DFT results

| Compound | System | Functional | Remark | Result |
|---|---|---|---|---|
| amorphous InGaZnO4 cooled from the melt at 270 K/ps | In atom (bonded to 5 O and 1 H; to 5 O without the defect; 1.84 Å from the defect) at interstitial H (charge -1; as H on metal; nearest metals Zn at 1.7 Å, In at 1.8 Å, Ga at 3.0 Å, Zn at 3.0 Å and Ga at 3.5 Å) | DFT-r2SCAN | such values missed their lab check, which had only other elements; a learned potential made the glass; usually not the lowest form at this charge | ¹¹⁵In quadrupolar coupling constant C_Q -318 MHz; η (EFG) 0.80 |
| amorphous In-Ga-Zn oxide (In:Ga:Zn = 2:1:1) | In atom (bonded to 6 O; 3.65 Å from the defect) at an O vacancy (charge 0; the missing O was bonded to 2 In and 1 Ga; nearest metals In at 1.6 Å, In at 1.8 Å, In at 2.7 Å, Ga at 2.8 Å and Ga at 3.4 Å) | LAK on r2SCAN geometries | such values missed their lab check, which had only other elements; a learned potential made the glass | ¹¹⁵In quadrupolar coupling constant C_Q -233 MHz |
| amorphous indium gallium oxide with an atomic In:Ga ratio of 1:5 | In atom (bonded to 5 O; 2.85 Å from the defect) at interstitial H (charge -1; as a hydroxyl; nearest metals Ga at 2.6 Å, Ga at 2.6 Å, In at 2.8 Å, Ga at 3.1 Å and Ga at 3.1 Å) | LAK on r2SCAN geometries | such values missed their lab check, which had only other elements; a learned potential made the glass; metals trap two of the electrons, and in HSE06 such forms are almost never as stable as charge +1 | ¹¹⁵In quadrupolar coupling constant C_Q 132 MHz |
| amorphous 10:1:1 indium-gallium-zinc oxide | In atom (bonded to 5 O at 2.08 to 2.19 Å) (the higher in coupling of 2 such), defect-free, melt-quenched sample 4 | DFT-r2SCAN | such values missed their lab check, which had only other elements; a learned potential made the glass | ¹¹⁵In quadrupolar coupling constant C_Q 202 MHz; η (EFG) 0.53 |
| amorphous In-Ga-Zn oxide (In:Ga:Zn = 5:1:3) | In atom (bonded to 5 O at 2.03 to 2.28 Å), defect-free, quenched sample 3 | DFT-r2SCAN | such values missed their lab check, which had only other elements; a learned potential made the glass | ¹¹⁵In quadrupolar coupling constant C_Q 178 MHz; η (EFG) 0.78 |
| amorphous In2O3 | In atom (bonded to 5 O; 2.61 Å from the defect) at interstitial H (charge +1; as a hydroxyl; nearest metals In at 2.6 Å, In at 2.6 Å, In at 2.8 Å, In at 2.8 Å and In at 3.5 Å) | HSE06 on r2SCAN geometries | such values missed their lab check, which had only other elements; a learned potential made the glass; the sign means little, as η is near 1 | ¹¹⁵In quadrupolar coupling constant C_Q -276 MHz |
| amorphous 2:2:1 indium-gallium-zinc oxide | In atom (bonded to 6 O at 2.07 to 2.57 Å), defect-free, melt-quenched sample 1 | r2SCAN with semicore states | such values missed their lab check, which had only other elements; a learned potential made the glass | ¹¹⁵In quadrupolar coupling constant C_Q 227 MHz |
| amorphous indium zinc oxide with an atomic In:Zn ratio of 1:5 | In atom (bonded to 4 O and 1 H; to 5 O without the defect; 1.98 Å from the defect) at an O vacancy holding one H (charge +1; as H on metal; the missing O was bonded to 1 In and 4 Zn; nearest metals Zn at 1.8 Å, Zn at 2.2 Å, In at 2.2 Å, Zn at 2.6 Å and Zn at 2.7 Å) | HSE06 on r2SCAN geometries | such values missed their lab check, which had only other elements; a learned potential made the glass | ¹¹⁵In quadrupolar coupling constant C_Q 222 MHz |
| amorphous In-Ga-Zn oxide (In:Ga:Zn = 3:1:1) | In atom (bonded to 6 O; to 5 O without the defect; 3.97 Å from the defect) at an O vacancy (charge +2; the missing O was bonded to 2 In and 2 Zn; nearest metals Zn at 2.2 Å, In at 2.4 Å, In at 2.5 Å, Zn at 2.7 Å and Ga at 3.4 Å) | HSE06 on r2SCAN geometries | such values missed their lab check, which had only other elements; a learned potential made the glass | ¹¹⁵In quadrupolar coupling constant C_Q -267 MHz |
| amorphous indium zinc oxide with an atomic In:Zn ratio of 2:1 | In atom (bonded to 5 O at 2.10 to 2.28 Å), defect-free, melt-quenched sample 2 | LAK on r2SCAN geometries | such values missed their lab check, which had only other elements; a learned potential made the glass | ¹¹⁵In quadrupolar coupling constant C_Q 299 MHz |
| amorphous 3:1:2 indium-gallium-zinc oxide | In atom (bonded to 5 O; 3.96 Å from the defect) at interstitial H (charge -1; as H on metal; nearest metals Zn at 1.6 Å, Zn at 1.7 Å, Ga at 3.1 Å, In at 3.3 Å and In at 3.3 Å) | LAK on r2SCAN geometries | such values missed their lab check, which had only other elements; a learned potential made the glass; usually not the lowest form at this charge | ¹¹⁵In quadrupolar coupling constant C_Q 323 MHz |
| amorphous In-Ga-Zn oxide (In:Ga:Zn = 1:2:1) | In atom (bonded to 6 O; 3.34 Å from the defect) at interstitial H (charge -1; as H on metal; nearest metals Zn at 1.5 Å, Ga at 2.1 Å, In at 3.3 Å, Zn at 3.4 Å and Ga at 3.5 Å) | DFT-r2SCAN | such values missed their lab check, which had only other elements; a learned potential made the glass; usually not the lowest form at this charge; includes a lasting rearrangement of the glass | ¹¹⁵In quadrupolar coupling constant C_Q 179 MHz; η (EFG) 0.62 |
| amorphous 4:2:3 indium-gallium-zinc oxide | In atom (bonded to 6 O; to 4 O without the defect; 2.76 Å from the defect) at interstitial H (charge +1; as a hydroxyl; nearest metals Zn at 2.4 Å, Zn at 2.5 Å, Zn at 2.6 Å, In at 2.8 Å and In at 3.6 Å) | LAK on r2SCAN geometries | such values missed their lab check, which had only other elements; a learned potential made the glass; includes a lasting rearrangement of the glass | ¹¹⁵In quadrupolar coupling constant C_Q -204 MHz |
| amorphous 4:1:1 indium-gallium-zinc oxide | In atom (bonded to 5 O; 3.62 Å from the defect) at an O vacancy holding one H (charge +1; as H on metal; the missing O was bonded to 1 In and 2 Ga; nearest metals Ga at 1.8 Å, In at 2.3 Å, Ga at 2.7 Å, In at 3.6 Å and In at 3.6 Å) | LAK on r2SCAN geometries | such values missed their lab check, which had only other elements; a learned potential made the glass; the sign means little, as η is near 1 | ¹¹⁵In quadrupolar coupling constant C_Q 328 MHz |
| amorphous indium zinc oxide with an atomic In:Zn ratio of 1:1 | In atom (bonded to 5 O; 2.13 Å from the defect) at an O vacancy (charge +2; the missing O was bonded to 3 In and 1 Zn; nearest metals In at 2.1 Å, Zn at 2.5 Å, In at 2.6 Å, In at 2.6 Å and In at 3.5 Å) | LAK on r2SCAN geometries | such values missed their lab check, which had only other elements; a learned potential made the glass; includes a lasting rearrangement of the glass | ¹¹⁵In quadrupolar coupling constant C_Q 151 MHz |
| amorphous indium gallium oxide with an atomic In:Ga ratio of 1:1 | In atom (bonded to 5 O; 3.50 Å from the defect) at an O vacancy holding two H (charge +2; as one H on metal and a hydroxyl; the missing O was bonded to 1 In and 2 Ga; nearest metals Ga at 1.8 Å, Ga at 1.9 Å, In at 2.4 Å, Ga at 3.4 Å and In at 3.8 Å) | LAK on r2SCAN geometries | such values missed their lab check, which had only other elements; a learned potential made the glass | ¹¹⁵In quadrupolar coupling constant C_Q -150 MHz |
| amorphous indium gallium oxide with an atomic In:Ga ratio of 2:1 | In atom (bonded to 7 O at 2.12 to 2.45 Å), defect-free, melt-quenched sample 1 | HSE06 on r2SCAN geometries | such values missed their lab check, which had only other elements; a learned potential made the glass | ¹¹⁵In quadrupolar coupling constant C_Q 136 MHz |
| amorphous 1:3:6 indium-gallium-zinc oxide | In atom (with a share of the trapped electrons; neighbours O at 2.05, 2.15, 2.21 and 2.24 Å; nearest metal Ga at 2.60 Å; 4.67 Å from the defect) at an O vacancy holding one H (charge -1; as H on metal; the missing O was bonded to 2 In, 1 Ga and 1 Zn; nearest metals In at 2.0 Å, Zn at 2.0 Å, Ga at 2.5 Å, In at 2.6 Å and Zn at 3.1 Å) | LAK on r2SCAN geometries | such values missed their lab check, which had only other elements; a learned potential made the glass; the structure isn't a minimum in HSE06; metals trap two of the electrons, and in HSE06 such forms are almost never as stable as charge +1; includes a lasting rearrangement of the glass; the sign means little, as η is near 1 | ¹¹⁵In quadrupolar coupling constant C_Q 157 MHz; η (EFG) 0.95 |
| amorphous 1:1:2 indium-gallium-zinc oxide | In atom (with a share of the trapped electrons; neighbours O at 2.17, 2.18 and 2.28 Å; nearest metal Zn at 2.75 Å; 3.66 Å from the defect) at interstitial H (charge -1; as a hydroxyl; nearest metals Zn at 2.5 Å, Zn at 2.5 Å, Zn at 2.6 Å, Ga at 2.7 Å and In at 2.8 Å) | LAK on r2SCAN geometries | such values missed their lab check, which had only other elements; a learned potential made the glass; metals trap two of the electrons, and in HSE06 such forms are almost never as stable as charge +1; includes a lasting rearrangement of the glass | ¹¹⁵In quadrupolar coupling constant C_Q -392 MHz; η (EFG) 0.37 |
| amorphous indium gallium oxide with an atomic In:Ga ratio of 3:1 | In atom (bonded to 5 O at 2.07 to 2.29 Å) (the lower in coupling of 2 such), defect-free, melt-quenched sample 2 | r2SCAN with semicore states | such values missed their lab check, which had only other elements; a learned potential made the glass | ¹¹⁵In quadrupolar coupling constant C_Q -190 MHz |
| amorphous In-Ga-Zn oxide (In:Ga:Zn = 3:2:1) | In atom (bonded to 6 O; 3.49 Å from the defect) at interstitial H (charge -1; as H on metal; nearest metals In at 1.9 Å, In at 2.0 Å, Ga at 2.8 Å, Ga at 3.0 Å and In at 3.5 Å) | HSE06 on r2SCAN geometries | such values missed their lab check, which had only other elements; a learned potential made the glass; the structure isn't a minimum in HSE06; usually not the lowest form at this charge | ¹¹⁵In quadrupolar coupling constant C_Q 144 MHz |
| amorphous indium zinc oxide with an atomic In:Zn ratio of 5:1 | In atom (bonded to 5 O; to 6 O without the defect; 2.32 Å from the defect) at an O vacancy (charge +2; the missing O was bonded to 4 In; nearest metals In at 2.1 Å, In at 2.2 Å, In at 2.3 Å, In at 2.3 Å and In at 3.4 Å) | LAK on r2SCAN geometries | such values missed their lab check, which had only other elements; a learned potential made the glass; includes a lasting rearrangement of the glass | ¹¹⁵In quadrupolar coupling constant C_Q -220 MHz |
| amorphous 2:1:2 indium-gallium-zinc oxide | In atom (bonded to 5 O; 2.70 Å from the defect) at interstitial H (charge -1; as a hydroxyl; nearest metals In at 2.6 Å, Zn at 2.7 Å, In at 2.7 Å, In at 2.7 Å and In at 2.8 Å) | DFT-r2SCAN | such values missed their lab check, which had only other elements; a learned potential made the glass; it may ionize in a larger cell; metals trap two of the electrons, and in HSE06 such forms are almost never as stable as charge +1; includes a lasting rearrangement of the glass | ¹¹⁵In quadrupolar coupling constant C_Q 298 MHz; η (EFG) 0.14 |
| amorphous 1:3:2 indium-gallium-zinc oxide | In atom (bonded to 5 O; 3.63 Å from the defect) at interstitial H (charge -1; as H on metal; nearest metals Zn at 1.6 Å, Ga at 1.8 Å, Zn at 2.8 Å, Zn at 2.9 Å and Ga at 2.9 Å) | DFT-r2SCAN | such values missed their lab check, which had only other elements; a learned potential made the glass; usually not the lowest form at this charge | ¹¹⁵In quadrupolar coupling constant C_Q -157 MHz; η (EFG) 0.61 |